First-principles data

| compound | symmetry | theory | formation energy per atom [eV/atom] |
|---|---|---|---|
| monoclinic nickel perrhenate | C2/m, monoclinic | r2SCAN+U+rVV10 | -1.70 |
| orthorhombic MgIrGa | I2_12_12_1, orthorhombic | DFT-r2SCAN | -0.51 |
| trigonal Rb2Pu(PO4)2 | P-3, trigonal | r2SCAN+U | -2.80 |
| monoclinic Ac2ZnSnO6 | P2_1/c, monoclinic | DFT-r2SCAN | -2.77 |
| orthorhombic Pr3Ni4Ge4 | Immm, orthorhombic | DFT-r2SCAN | -0.66 |
| SrCuSn3 | Cmcm | DFT-r2SCAN | -0.36 |
| tetragonal NiAu4Zn3 | P4/mmm, tetragonal | DFT-r2SCAN | -0.14 |
| monoclinic Tb4Co2C3 | P2/m, monoclinic | DFT-r2SCAN | -0.39 |
| tetragonal Ca5Ga2Sn | I4/mcm, tetragonal | DFT-r2SCAN | -0.57 |
| orthorhombic LiBaClF2 | Cmcm, orthorhombic | DFT-r2SCAN | -3.39 |
| trigonal Ba2CuTaS6 | P-3m1, trigonal | DFT-r2SCAN | -1.41 |
| tetragonal Y2ScCBi | P4/mmm, tetragonal | DFT-r2SCAN | -0.70 |
| monoclinic ZrSe2I2 | C2/m, monoclinic | r2SCAN+rVV10 | -1.04 |
| Zr2S | P-3m1 | DFT-r2SCAN | -1.24 |
| orthorhombic LiLa2MnSe5 | Cmc2_1, orthorhombic | DFT-r2SCAN | -1.77 |
| Na2Ni2PtO6 | C2/m | r2SCAN+U | -1.23 |
| monoclinic C10H10N2O6 | P2_1/c, monoclinic | r2SCAN+rVV10 | -0.46 |
| Co2RhSi2 | P4/mbm | DFT-r2SCAN | -0.41 |
| orthorhombic MgCoIn2 | Imm2, orthorhombic | DFT-r2SCAN | 0.05 |
| CaLaOsO6 | P312 | DFT-r2SCAN | -2.31 |
| orthorhombic TbYAg2Se4 | Cmm2, orthorhombic | DFT-r2SCAN | -1.44 |
| NiAl5 | I4/mcm | DFT-r2SCAN | -0.25 |
| Y3Cu8Zn | R3m | DFT-r2SCAN | -0.17 |
| Ni2Pd6Au3 | P-1 | DFT-r2SCAN | -0.02 |
| orthorhombic Pd2Pt2Cu | Immm, orthorhombic | DFT-r2SCAN | -0.07 |
| cubic Cs2HgMnBr6 | Fm-3m, cubic | r2SCAN+U+rVV10 | -1.39 |
| orthorhombic Ta6MnRu5 | Immm, orthorhombic | DFT-r2SCAN | -0.32 |
| Ni2Pt | I41/amd | DFT-r2SCAN | -0.10 |
| monoclinic FeH2Br5 | P2_1/m, monoclinic | r2SCAN+U+rVV10 | -0.39 |
| Ba4Zn3Si | Pmm2 | DFT-r2SCAN | -0.25 |
| Y2SnF8 | C2/m | DFT-r2SCAN | -3.86 |
| tetragonal MgCu4P3 | P4/mmm, tetragonal | DFT-r2SCAN | -0.20 |